DFT results

According to DFT-HSE06, C5H4CaN2O5 (P21/c) has a calculated band gap of 3.74 eV. According to DFT-HSE06, C11H13Cl2N3OPt (P-1) has a calculated band gap of 3.40 eV. According to r2SCAN+rVV10, YMnInTe3 (Cmcm) has a calculated band gap of 1.08 eV. At the DFT-r2SCAN level, Sc2MnSn2 (C2/m) shows a calculated band gap of 0.00 eV. According to DFT-HSE06, Ca2MoO4F (C2/m) has a calculated band gap of 2.75 eV. At the DFT-r2SCAN level, CePdSb (P63/mmc) shows a calculated band gap of 0.07 eV. According to DFT-r2SCAN, CaLaNiZn (Amm2) has a calculated band gap of 0.00 eV. At the DFT-HSE06 level, HfNiIrIn (F-43m) shows a calculated band gap of 0.49 eV. According to DFT-HSE06, BaSrAl4O8 (P-31m) has a calculated band gap of 6.19 eV. According to DFT-HSE06, Rb2AgEuCl6 (Fm-3m) has a calculated band gap of 1.11 eV. According to DFT-HSE06, Rb6U2Mo4O21 (P-1) has a calculated band gap of 4.14 eV. According to DFT-HSE06, Ba2UNbO6 (C2/m) has a calculated band gap of 0.41 eV. According to DFT-HSE06, Cs3ErF6 (C2/m) (remark: 4f levels left out) has a calculated band gap of 8.16 eV. According to DFT-HSE06, Rb2Na2SeS (P4mm) has a calculated band gap of 3.17 eV. At the r2SCAN+rVV10 level, C14H12Cl2N2O2Os (C2/c) shows a calculated band gap of 2.34 eV. According to DFT-r2SCAN, YMn3Al9 (C2/m) has a calculated band gap of 0.00 eV. At the r2SCAN+rVV10 level, MgHg2Cl6 (P-1) shows a calculated band gap of 2.96 eV. According to DFT-HSE06, Pb3Pa2Se8 (C2/m) has a calculated band gap of 1.53 eV. According to DFT-HSE06, Ga2Al2GeO8 (C2/m) has a calculated band gap of 5.12 eV. According to DFT-HSE06, Na2Cr2VTe6 (C2/m) has a calculated band gap of 0.00 eV. At the r2SCAN+U level, Rb4LiNp3O12 (I4/mmm) shows a calculated band gap of 1.56 eV. At the DFT-r2SCAN level, Mg4Pd2Ga3 (C2/m) shows a calculated band gap of 0.00 eV. At the r2SCAN+U level, Tl3MgNi2F9 (P-3m1) shows a calculated band gap of 3.82 eV. At the DFT-r2SCAN level, AgBiO2 (P63/mmc) shows a calculated band gap of 0.96 eV. At the r2SCAN+rVV10 level, ZrSnCl6 (P-31c) shows a calculated band gap of 2.88 eV. According to r2SCAN+rVV10, Sr3AsBrCl2 (P4/mmm) has a calculated band gap of 1.78 eV. At the DFT-HSE06 level, Cu2PtSi (Imm2) shows a calculated band gap of 0.00 eV. At the DFT-HSE06 level, K2NaMnBr5 (Cmc21) shows a calculated band gap of 4.77 eV. At the DFT-HSE06 level, C14H10CdO6 (P2/c) shows a calculated band gap of 3.94 eV. According to DFT-r2SCAN, Sc4FeRu3 (I4/mmm) has a calculated band gap of 0.00 eV. At the DFT-HSE06 level, WMo2Te6 (P-6m2) shows a calculated band gap of 1.24 eV. At the DFT-HSE06 level, Ca3Co(SeO3)4 (I41/a) shows a calculated band gap of 4.74 eV.